Task: estimate the RPBE result for interstitial chlorine (Cl_i) in Mo3Al [Pm-3n] (remark: not checked against measurements).
Answer: formation energy relative to the most stable Cl site in the extreme Mo-rich limit, where a native defect has zero formation energy 3.24 eV, formation energy relative to the most stable Cl site in the extreme Al-rich limit, where a native defect has zero formation energy 2.78 eV and formation energy relative to the most stable Cl site, at the midpoint of the chemical potential range 2.47 eV

Q: What does harmonic transition-state theory on rev-vdW-DF2 give for the surface step Ta(CH3)3Cl2* + AlH2* → Ta(CH3)3Cl* + AlH2Cl* on the aluminum-terminated (110) face of Al3Ta (remark: this method missed its lab check on barriers; an adsorbed state has a lower form, perhaps behind a barrier; the path may rise further; only an estimate, as no saddle converged)?
A: The log10 of the forward rate constant in site⁻¹ s⁻¹ at 200 °C and unit coverages is 9.6, the log10 of the forward rate constant in site⁻¹ s⁻¹ at 300 °C and unit coverages is 9.8 and the log10 of the forward rate constant in site⁻¹ s⁻¹ at 400 °C and unit coverages is 10.0.

Q: What does DFT-PBEsol give for YPtP [P-6m2] (r2SCAN lattice parameters and atomic positions)?
A: The G/A (ballistic) across (0001) is 0.429 ×10¹⁵ S/m², the G/A (ballistic) across (10-10) is 0.403 ×10¹⁵ S/m², the G/A (ballistic) across (11-20) is 0.399 ×10¹⁵ S/m² and the G/A (ballistic) across (10-11) is 0.464 ×10¹⁵ S/m².

Q: What does r2SCAN with half a core hole give for an O atom (neighbours Zn at 1.93 Å (which has 4 O), Zn at 1.99 Å (4 O), In at 2.10 Å (6 O), In at 2.24 Å (6 O)) in amorphous InZnO_x (In/Zn = 1/1) (melt-quench model no. 4, without defects, 1 eV smearing, energy calibration from the experimental ZnO peak position) (remark: not checked against measurements; a learned potential made the glass)?
A: The peak absorption cross section at the oxygen K edge (1st peak out of 2) is 1.01 Mb and the O K-edge XAS intensity at the top of peak 2 of 2 (as a cross section) is 0.85 Mb.

Q: What does DFT-HSE06 give for the carbon-carbon pair (C_O–C_O) in alpha-quartz SiO2 (charge -1, spin 1/2, about C1 symmetry, nucleus: Si with 3 O at 1.62 to 1.64 Å and 1 C at 1.80 Å, 1.8 Å from the atom with the most spin)?
A: The net unpaired spin inside the atomic Voronoi polyhedron is 0.027 electrons, the s-orbital spin population in the atom's PAW sphere is -0.002 electrons, the integrated p spin density inside the atomic PAW sphere is 0.003 electrons and the d contribution to the site's PAW-sphere spin magnetisation is 0.008 electrons.

Q: What does r2SCAN + T-matrix and Boltzmann transport give for a strontium substitutional (Sr_C) in cubic diamond (C) (q = -1, 1 unpaired spin, without phonon-carrier scattering) (remark: this method missed its lab check on dopants that give free carriers; leaves out scattering by the defect's spin or reorientation; its structure depends on the supercell's size)?
A: The 300 K lattice thermal conductivity at a defect density of 1E17 cm-3 is 2310 W/m·K, the lattice thermal conductivity κ_L (300 K, 1e18 defects/cm³) is 2110 W/m·K, the lattice thermal conductivity κ_l (300 K, 1e19 defects/cm³) is 1310 W/m·K and the κ_ph (T = 300 K, N_def = 1 × 10²⁰ cm⁻³) is 364 W/m·K.

Task: estimate the r2SCAN+rVV10 result for pseudomorphic Cu on Ta(110) (3 monolayers).
Answer: electron work function 4.69 eV, d_min(first layer–Ta_sub) 2.63 Å, Bader charge per atom in the first layer -0.31 e, magnitude of the topmost atomic layer's Hirshfeld magnetic moment per atom (spin only) 0.00 Bohr magnetons and d-band center of the topmost atomic layer (E_F = 0) -2.07 eV

Q: What does RPBE + transition-state theory with r2SCAN vibrations give for ZrSi2 [Cmcm] (0.2 at.% excess Zr) (remark: the same calculation in r2SCAN missed its lab check on diffusion in compounds; a lower path may exist)?
A: The activation energy for net-transport (non-tracer) diffusion of whole formula units along the b axis at 300 °C is 2.21 eV, the log10 of the mass-transport (not tracer) diffusion coefficient of whole formula units in cm²/s at 100 °C along the b axis is -37.9, the log10 of the mass-transport (not tracer) diffusion coefficient of whole formula units in cm²/s at 300 °C along the b axis is -27.4 and the log10 of the mass-transport (not tracer) diffusion coefficient of whole formula units in cm²/s at 400 °C along the b axis is -24.5.

Q: What does transition-state theory with Eckart tunneling on CCSD(T)//ωB97X-D3(BJ) give for the homogeneous gas-phase silylation step PtCl2(CO)2 + SiH2Cl2 → Pt(SiHCl2)Cl(CO)2 + HCl (remark: not checked against measurements; a lower saddle may exist; its basis overbinds saddles with such heavy atoms, so the barrier is probably too low)?
A: The log10 k at 100 °C (high-pressure limit, k in cm³ molecule⁻¹ s⁻¹) is -31.6, the log10 k at 200 °C (high-pressure limit, k in cm³ molecule⁻¹ s⁻¹) is -28.1, the log10 k at 300 °C (high-pressure limit, k in cm³ molecule⁻¹ s⁻¹) is -25.8 and the log10 k at 400 °C (high-pressure limit, k in cm³ molecule⁻¹ s⁻¹) is -24.2.

Q: What does harmonic transition-state theory on RPBE//rev-vdW-DF2 give for the reaction TiCp2* + H* → Ti(Cp)* + CpH* on Si-terminated C54-TiSi2(111) (remark: the saddle is only one stage's, and another may be higher; DFT didn't follow the whole path)?
A: The log10 of the forward rate constant in site⁻¹ s⁻¹ at 200 °C and unit coverages is -7.9, the log10 of the forward rate constant in site⁻¹ s⁻¹ at 300 °C and unit coverages is -4.5, the log10 of the forward rate constant in site⁻¹ s⁻¹ at 400 °C and unit coverages is -2.0 and the lg(k_rev/s⁻¹) at 300 °C, site-normalised, unit coverages is -6.8.

Task: estimate the optB88-vdW//rev-vdW-DF2 result for the decomposition of adsorbed Ni(cyclo[CCHCHCHCH]) to an adsorbed nickel atom and adsorbed cyclo[CCHCHCHCH] on the silicon-terminated (111) surface of NiSi2 (remark: this method puts whole depositions too far uphill).
Answer: ΔE of reaction with adsorbates at infinite separation 0.29 eV

Q: What does harmonic transition-state theory on rev-vdW-DF2 give for the reaction AlH(CH3)2Cl* + TiCl3* → Al(CH3)2Cl* + TiHCl3* on Al-terminated Al3Ti(110) (remark: this method missed its lab check on barriers; an adsorbate has partly split; further bonds break past the saddle)?
A: The lg(k_rev/s⁻¹) at 300 °C, site-normalised, unit coverages is 5.3.

Task: estimate the DD-PBE0 result for amorphous indium gallium oxide (1:2 In:Ga) with one O replaced by N (O site originally coordinated by two Ga at 1.81 and 1.86 Å and one In at 2.06 Å) (remark: a learned potential made the glass; not checked against measurements, and a related check on crystals missed; a single hole may be bound too weakly; one site in one model).
Answer: charge-state transition level (0/+) under the CBM 1.72 eV, charge-state transition level (−/0) under the CBM 1.11 eV, charge-state transition level (0/+) referenced to the VBM 2.19 eV and charge-state transition level (−/0) referenced to the VBM 2.79 eV

Task: estimate the DFT-r2SCAN result for a Zn atom (with a share of the trapped electrons; neighbours O at 2.01, 2.04 and 2.08 Å; nearest metal Zn at 2.50 Å; 1.87 Å from the defect) at an O vacancy holding one H (charge -1; as H on metal; the missing O was bonded to 4 Zn; nearest metals Zn at 1.6 Å, Zn at 1.8 Å, Zn at 1.9 Å, Zn at 2.1 Å and Zn at 2.9 Å) in amorphous GaZnO_x (Ga/Zn = 1/2) (remark: a learned potential made the glass; it may ionize in a larger cell; metals trap two of the electrons, and in HSE06 such forms are almost never as stable as charge +1).
Answer: defect-induced increase in the s-electron population of the atom's sphere 0.08

Task: estimate the LAK on r2SCAN geometries result for an O atom (neighbours Ga at 1.85 Å (which has 4 O), Zn at 1.87 Å (3 O), In at 2.27 Å (6 O), In at 2.39 Å (6 O); 3.02 Å from the defect) at an O vacancy (charge 0; the missing O was bonded to 2 Ga and 1 Zn; nearest metals Ga at 1.6 Å, Ga at 1.6 Å, Zn at 2.0 Å, Zn at 3.8 Å and In at 3.8 Å) in non-crystalline InGaZnO4 (remark: such values missed their lab check; a learned potential made the glass).
Answer: C_Q (e²qQ/h) of ¹⁷O 2.98 MHz and η_Q 0.34

Q: What does r2SCAN+rVV10 give for CO(ads) on clean Pt(111) (associative (non-dissociative) adsorption at 0.94 nm⁻²)?
A: The sum of the net atomic Bader charges over the adsorbate is -0.20 e and the adsorption-induced work function change is 0.25 eV.